Within binary-encounter-Bethe (BEB) theory on G0W0 levels//ωB97X-D3(BJ), gaseous FeI(CO) (name: carbonyliodoiron) (remark: not checked against measurements) is found to have a maximum total electron ionization cross section σ$_{max}$ of 12.0 Å² and an electron energy at the ionization cross section maximum of 76 eV. The etch step (*O)SiF3 + HF(g) + NH3(g) → *OH + NH3(g) + SiF4(g) (HF breaking the last Si-O back bond, with NH3 as the proton's relay; once the site has reacted with 2 HF) on SiO$_{2}$(101) (α-cristobalite, 4.9 F/nm²) (1.63 nm² slab model) was studied in transition-state theory on r2SCAN+rVV10 (remark: this method missed its lab check on barriers; a barrierless path may exist; a higher saddle may lie on the way; the products lie above the transition state; the saddle covers only a later part of the step), where its log10 of the first-order rate constant (s⁻¹) for crossing the barrier from the path's starting structure at 25 °C equals 5.7, its log10 of the first-order rate constant (s⁻¹) for crossing the barrier from the path's starting structure at 250 °C equals 8.8 and its log10 of the first-order rate constant (s⁻¹) for crossing the barrier from the path's starting structure at 600 °C equals 10.5. Within r2SCAN+rVV10, a single Mo atom adsorbed at a close-packed step of Ta(110) (remark: this method missed its lab check on barriers; the program warned about an electronic state; the slab's magnetism may be an artefact) is found to have an Ehrlich–Schwöbel barrier via atomic exchange (saddle-point energy at the step minus that on the terrace) of -0.428 eV. An O atom (bonded to 2 Ga and 1 Zn; 2.60 Å from the defect) at an O vacancy with one H 2.5 Å away (charge -1; as H on metal; the missing O was bonded to 2 In, 1 Ga and 1 Zn; the metals nearest to the vacant site are In at 1.8 Å, In at 1.9 Å, Ga at 2.3 Å, Zn at 2.5 Å and Zn at 3.7 Å) in amorphous 1:3:2 indium-gallium-zinc oxide was studied in r2SCAN (remark: not checked against measurements; a learned potential made the glass; metals trap two of the electrons, and in HSE06 such forms are almost never as stable as charge +1; without the cell's charged background, about 0.2 eV higher per unit of positive charge; with the core hole its sign may differ), where its O 1s binding energy shift without final-state effects, relative to the O average in the defect-free film equals -0.02 eV and its initial-state ΔBE(O 1s) vs. the same atom without the defect equals 0.31 eV. the first transition state in the aqueous cleavage of the Ge-O bond of GeH2(GeH3)-OH (a cluster model of germanium) by water (3 further explicit waters, in pure water, associative path; at this point: Ge-O forms and 2 H transfers) was studied in B3LYP-D4/C-PCM, where its d(Ge–O) for the bond to the leaving group equals 2.095 angstrom, its absolute value of the imaginary frequency equals 426 1/cm, its forming Ge–O bond distance equals 2.242 angstrom and its ∠(forming bond, bond to LG) equals 169 degrees. Within r2SCAN+rVV10, zinc blende GaN with Sr on 4.17% of the cation sites and Hf on 4.17% of the cation sites (stress-free, one quasi-random Ga44Sr2Hf2N48 cell) (remark: not checked against measurements) is found to have an a-axis lattice constant of 4.550 angstrom. Within DD-PBE0 on HSE06 geometries, a hafnium atom occupying a zirconium lattice site adjacent to a nitrogen atom occupying an oxygen lattice site in monoclinic zirconium dioxide (charge 0, spin 1/2, on the O site with 3 Zr at a mean 2.09 Å, about C1 symmetry, nucleus: Zr with 6 O at 2.07 to 2.28 Å and 1 N at 2.12 Å, 2.12 Å from the atom with the most spin) (remark: this charge is never the stable one; the isotropic part is numerically unsure by about 3 MHz; the isotropic part lacks core polarization) is found to have an isotropic ⁹¹Zr HFCC of 13.4 MHz. Within HSE06, a dangling bond on an As atom bonded to two Ga and one As, near the interface of Al$_{2}$O$_{3}$ deposited on the As-terminated GaAs(001) surface (1.2 Å into the GaAs from interface 1, the upper As-terminated (001) face of GaAs against Al2O3, total charge 0, reaction: As-H → bare As + H on a nearby anion) (remark: one path at one site in one model; not checked against measurements) is found to have a forward activation energy of 1.59 eV, a barrier height for the reverse reaction of 1.14 eV and a total-energy change from initial to final state of 0.45 eV. One impact of a neutral 25 eV Ne atom on clean (110)-oriented molybdenum surface (impacting along the normal, in-plane distances 0.87 Å from the uppermost Mo and 0.84 Å from an Mo 2.1 Å below the top, at 0 K) was studied in r2SCAN molecular dynamics (remark: one trajectory, not a mean), where its final kinetic energy of the scattered Ne atom equals 14.16 eV, its fraction of incident energy retained by the reflected Ne equals 56.6 %, its exit angle of the scattered Ne from the surface normal equals 39 degrees and its angle between the incoming and outgoing velocity vectors of the reflected neon equals 141 degrees. One impact of a neutral 25 eV Kr atom on bare (-111)-oriented monoclinic HfO$_{2}$ surface (0 K slab, normal-incidence trajectory whose line lies 0.80 Å from O 1.2 Å under the top and 1.59 Å from Hf 1.2 Å under the top, taken at the projectile's force maximum) was studied in PBEsol on r2SCAN geometries (remark: not checked against measurements; one trajectory, not a mean), where its potential energy with respect to the substrate at rest and the projectile at infinite separation equals 11.43 eV. An O atom (bonded to 3 Zn at 1.86 to 1.91 Å) in a-GaZnO (Ga:Zn = 1:2) (melt-quench model no. 6, without defects) was studied in HSE06 on r2SCAN geometries (remark: such values missed their lab check; a learned potential made the glass), where its C_Q (e²qQ/h) of ¹⁷O equals 4.26 MHz. Within DD-RSH-CAM, Na on Zr's site in HfZrO4 (Cmmm) is found to have a magnitude of the Na displacement from its lattice site for defect charge +1 of 0.29 angstrom. Within r2SCAN+rVV10, the reaction In* + 3 F* + N2H4(g) → In vacancy + InF3(N2H4)(g) at a top In atom (originally bonded to 6 F) on (01-12) InF$_{3}$ surface (A = 1.17 nm² per surface cell) (remark: not checked against measurements) is found to have a ΔE$_{overall}$ per atom removed of 3.45 eV. Within one-shot HSE06 on r2SCAN+rVV10 orbitals and geometries, a free-standing (001) slab of monoclinic (P21/c) ZrO$_{2}$ with 6 cation layers (2×1 lateral cell (54 Å²), no adsorbates, 1 substitutional Al at Zr sites and 1 H_i, dopants in the film centre) (remark: not checked against measurements) is found to have a solution energy E$_{sol}$ of Al from corundum and H$_{2}$O, with release of monoclinic ZrO$_{2}$ of 0.964 eV per Al. A Zn atom (bonded to 4 O; 2.66 Å from the defect) at interstitial H (charge -1; as H on metal; nearest metals Zn at 1.6 Å, Zn at 1.7 Å, Zn at 2.7 Å, Zn at 2.9 Å and Zn at 3.0 Å) in a-GaZnO (Ga:Zn = 1:5) was studied in LAK on r2SCAN geometries (remark: such values missed their lab check; a learned potential made the glass; usually not the lowest form at this charge; includes a lasting rearrangement of the glass; the sign means little, as η is near 1), where its ⁶⁷Zn quadrupolar coupling constant C_Q equals -26.1 MHz. An O atom (bonded to 3 In; 3.81 Å from the defect) at an O vacancy (charge +2; the missing O was bonded to 2 In and 1 Zn; nearest metals In at 2.1 Å, Zn at 2.4 Å, In at 3.0 Å, Zn at 3.0 Å and In at 3.2 Å) in amorphous In-Zn oxide (In:Zn = 2:1) was studied in r2SCAN (remark: such values missed their lab check; a learned potential made the glass; includes a lasting rearrangement of the glass), where its C_Q (e²qQ/h) of ¹⁷O equals 2.81 MHz and its EFG tensor asymmetry equals 0.83. O on As's site next to Si on Ga's site in zinc-blende GaAs (F-43m) (charge -1, spin 1/2, about Cs symmetry, nucleus: Ga with 4 As at 2.46 to 2.48 Å, 4.48 Å from the atom with the most spin, mean of 2 alike) was studied in DD-PBE0 on HSE06 geometries (remark: this charge is never the stable one), where its local spin population from Voronoi analysis equals 0.028 electrons. the gas-phase ligand exchange W(CH3)6 + SiH3N(CH3)2 → W(N(CH3)2)(CH3)5 + SiH3CH3 was studied in PW6B95-D3(BJ)//ωB97X-D3(BJ) (remark: not checked against measurements), where its enthalpy of the singlet transition state relative to the separated reactants at 298 K equals 128.6 kJ/mol. Within PBEsol, the band of the symmetric N-C stretch of CH3 bonded to N (mixed with the rock of CH3 bonded to N; the higher in wavenumber of 2 such; one mode per cell) at the reacting site after the step SiMe2(NMe2)2 → SiMe2(NMe2)* + NMe2* on α-Al$_{2}$O$_{3}$(0001) surface without adsorbates (A$_{cell}$ = 1.4 nm²) (remark: such values missed their lab check in r2SCAN+rVV10; other bonds also changed, which the equation doesn't show; the product may have lower forms) is found to have an ω$_{harm}$ of 989 1/cm. Within harmonic transition-state theory on optB88-vdW//rev-vdW-DF2, the reaction SiCl3OH* → SiCl2OH* + Cl* on Si-terminated Mo5Si3(110) (remark: the same calculation in rev-vdW-DF2 missed its lab check on barriers) is found to have a log10 of the forward rate constant in s⁻¹ at 200 °C of 5.1, a log10 of the forward rate constant in s⁻¹ at 300 °C of 6.3, a log10 of the forward rate constant in s⁻¹ at 400 °C of 7.2, a log₁₀(k_−1/s⁻¹), reverse step, per site with θ = 1 for each reacting adsorbate, T = 300 °C of -6.6 and a log₁₀ of the surface reaction probability per collision from the gas phase at 300 °C of -5.6. Cu replacing W at the coincidence heterointerface of the tetragonal polymorph of WSi$_{2}$, (110) face, and the Ti-terminated (111) face of TiN (solute occupying the most compressed W site, one per 0.71 nm², surface cells matched 4:9, rotated by 0.2°, TiN strained 1.2% and 0.4%) was studied in r2SCAN (remark: not checked against measurements; an idealized interface, with no sites tried inside the TiN), where its E$_{seg}$ vs. substitutional solute in bulk WSi$_{2}$ (E$_{seg}$ < 0: segregation favored) equals -0.07 eV. Within r2SCAN, boundary diffusion of Cu in fcc Ir along the Σ11 (113)[1-10] symmetric tilt boundary (remark: this method missed its lab check) is found to have an E$_{m}$(Cu_Ir–V_Ir) along [1-10] of 1.31 eV and an E$_{m}$(Cu_Ir–V_Ir) along [33-2] of 2.39 eV. The etch step (*N)2(*NH)SiH + HF(g) + NH3(g) → (*N)2(*NH)SiF + H2(g) + NH3(g) (HF replacing H, with NH3 as the proton's relay) on β-Si3N4(0001) with 6.0 Si-H and 6.0 NH per nm² (1.50 nm² cell) was studied in HSE06-D3(BJ)//r2SCAN+rVV10 with a CCSD(T) cluster correction (remark: not checked against measurements), where its E$_{coads}$ (both molecules before reaction, negative when bound) equals -0.98 eV, its overall reaction energy (isolated reactants to isolated products) equals -1.52 eV, its reaction energy from separated reactants to adsorbed products equals -1.89 eV and its energy required to desorb both gaseous products equals 0.37 eV. An erbium atom occupying a germanium lattice site in cristobalite-like germanium diselenide (No. 122) (chemical potentials referenced to the elemental phases) was studied in HSE06 (remark: the guest's 4f shell is frozen; not checked against measurements), where its formation energy with the Fermi level at midgap equals -2.62 eV, its thermodynamically stable charge state at E$_{F}$ = E$_{VBM}$ + E$_{g}$/2 equals -1 e, its defect formation energy ΔH$_{D}$,q (q = +1, E$_{F}$ = E$_{V}$) equals -2.67 eV and its defect formation energy ΔH$_{D}$,q (q = -1, E$_{F}$ = E$_{V}$) equals -1.40 eV. gaseous Rh(iPr-amd)(C2H4)⁻ (doublet, anion of: (N,N'-diisopropylacetamidinato)(ethylene)rhodium) was studied in ωB97X-D3(BJ), where its distance from the Rh centre to the nearest ligand N atom equals 2.218 angstrom, its largest Rh–N separation between centre and ligand equals 2.226 angstrom, its centre-to-ligand Rh–C distance equals 2.055 angstrom, its C2H4-Rh-N angle equals 150 degrees and its N–Rh–N angle equals 59 degrees. O interstitial near the amorphous Al$_{2}$O$_{3}$/amorphous InGaZn$_{4}$O$_{7}$ interface (z = 5.4 Å into a-Al$_{2}$O$_{3}$ (z = 0 at interface 2), nearest bonded atoms 1 O at q = +2 and 4 Al at q = -2, ε$_{F}$ = ε$_{VBM}$ of a-InGaZn$_{4}$O$_{7}$, μ set by molecular O$_{2}$) was studied in HSE06 (remark: one site in one model; its depth differs with its charge; not checked against measurements), where its E$_{f}$ (q = +1) equals -0.01 eV. CHCC(O)CHCHCC* → CCCHCHCO* + CHC* on Rh(100) was studied in harmonic transition-state theory on RPBE//rev-vdW-DF2, where its log10 of the forward rate constant in s⁻¹ at 200 °C equals 5.3, its log10 of the forward rate constant in s⁻¹ at 300 °C equals 6.8, its log10 of the forward rate constant in s⁻¹ at 400 °C equals 7.8 and its log₁₀(k_−1/s⁻¹), reverse step, per site with θ = 1 for each reacting adsorbate, T = 300 °C equals 2.5. An O atom (bonded to 2 In and 1 Ga; 2.88 Å from the defect) at interstitial H (charge -1; as H on metal; nearest metals In at 1.9 Å, In at 2.0 Å, In at 2.3 Å, Ga at 3.2 Å and In at 3.3 Å) in a-InGaO (In:Ga = 2:1) was studied in LAK on r2SCAN geometries (remark: such values missed their lab check; a learned potential made the glass; usually not the lowest form at this charge), where its C_Q (e²qQ/h) of ¹⁷O equals 5.89 MHz. calcium-doped ZrO$_{2}$ in the polar Pca2_1 phase, Ca on 6.25% of cation sites with compensating V_O on 3.12% of O sites (biaxially strained (0%) (001) film, single Zr$_{30}$Ca$_{2}$O$_{62}$ SQS, coherent polarization reversal, O-crossing path through Pbcm (cation planes traversed)) was studied in r2SCAN+rVV10 (remark: the polar phase is strongly distorted), where its mean anion–cation relative displacement equals 0.872 angstrom and its effective anion charge averaged over the switching path equals -1.97 e. A surface Cu atom (bonded to 9 Cu, and to C of the adsorbate; 0.1 Å above the adsorbate-free surface's top heavy atom) beside reacted LaCp3 (split into C10H10La (on Cu) and C5H5 (on Cu)) on bare (111)-oriented copper surface (1.14 nm⁻² coverage) was studied in r2SCAN ΔSCF on r2SCAN+rVV10 geometries (remark: its lab check passed, but had no case like this; other products may be lower), where its BE(Cu 2p3/2) relative to the Fermi edge with single-line experimental calibration equals 932.75 eV, its Cu 2p3/2 core-level shift with respect to the substrate line equals -0.05 eV, its initial-state term of ΔE$_{B}$(Cu 2p3/2) relative to the substrate line equals -0.06 eV and its Cu 2p3/2 XPS shift due to final-state effects, measured from the substrate's own peak equals 0.01 eV. A boron atom occupying a gallium lattice site adjacent to a sulfur atom occupying a nitrogen lattice site in gallium nitride (GaN) (in the q = +1 charge state) was studied in r2SCAN (remark: such values missed their lab check), where its initial-state N 1s core-level binding-energy shift relative to the perfect crystal, averaged over 3 atoms 2.1 Å from the defect center equals 0.70 eV. the dissociation of adsorbed SiH$_{3}$CH$_{3}$ into adsorbed SiH$_{2}$CH$_{3}$ and H on the F-covered, Si-terminated Mo$_{3}$Si(110) surface (17.7 F nm⁻²) (lateral cell area: 1.35 nm²) was studied in rev-vdW-DF2 (remark: this method missed its lab check on clean surfaces' barriers; the surface itself rearranges; the layer rearranges into a higher form than its reference, and a lower one may exist; an adsorbed state may be short-lived), where its E$_{a}$ of the reverse step, with the products adsorbed apart as the reference equals 1.19 eV.